First-principles data

scalar-relativistic CCSD(T) gives an isolated pair of neutral Sc and Bi atoms (lowest electronic state found, relative to the separate atoms) (remark: not checked against measurements) an interaction energy (1 Å apart) of 202.8 eV.
scalar-relativistic MP2 gives an isolated pair of neutral Pd and Cs atoms (lowest electronic state found, relative to the separate atoms) (remark: not checked against measurements) an interaction energy (2 Å apart) of 0.631 eV, an interaction energy (2.2 Å apart) of -0.983 eV and an interaction energy (2.4 Å apart) of -1.390 eV.